Compound  Space group  System  Theory  Remark  E_f [eV]
Zn7S4Se3  Cm  neutral missing S atom (site 1 of 4), 28-atom supercell, referenced to the pure elements  HSE06  -  4.0
AlRu6Nb2Ti3  Pmm2  neutral missing Ti atom (next to 1 Al, 1 Nb, 8 Ru and 4 Ti), 24-atom supercell, referenced to the pure elements  PET-OMat-S (machine-learned potential)  -  3.2
AlGa5N6  Pmm2  neutral F interstitial, 48-atom supercell, referenced to the pure elements  optB88-vdW  doubtful: it includes the strain energy of another functional's geometry  1.0
Ga3In4N7  R3m  neutral Cu interstitial, 42-atom supercell, referenced to the pure elements  vdW-DF2  doubtful: it includes the strain energy of another functional's geometry  4.5
Al5InSb6  Pm  neutral missing Sb atom (site 5 of 6), 24-atom supercell, referenced to the pure elements  r2SCAN  -  3.9
La2Rh4GaSn3  P-4m2  neutral Sn vacancy (5-fold site), 30-atom cell, from the pure elements  r2SCAN+SOC  doubtful: it includes the strain energy of another functional's geometry  2.7
ZrScLa2As4  P2/m  neutral missing La atom (site 2 of 2), 32-atom supercell, referenced to the pure elements  r2SCAN+SOC  doubtful: it includes the strain energy of another functional's geometry  4.7
MnCu2GeSe4  I-42m  neutral Li interstitial, 32-atom supercell, referenced to the pure elements  PBEsol  -  -0.9
AlIn5Sb6  P3m1  neutral missing Sb atom (site 2 of 6), 36-atom supercell, referenced to the pure elements  PBEsol  doubtful  2.1
LaAu4ZnAl2  R-3m  neutral Al-on-Au antisite (4-fold site), 32-atom cell, from the pure elements  optB88-vdW  doubtful: it includes the strain energy of another functional's geometry  1.0
BaMnWO6  P312  neutral He interstitial, 27-atom cell, from the pure elements  r2SCAN+rVV10  -  0.3
ordered SrAu2Ga1.5Al0.5  P-4m2  neutral missing Ga atom (5-fold site), 30-atom supercell, referenced to the pure elements  PBEsol  -  1.4